Calculated properties

ScNi2Al (Fm-3m); GGA-PBEsol; PBEsol temperature derivative of pressure at constant volume and 300 K: 5.34 MPa/K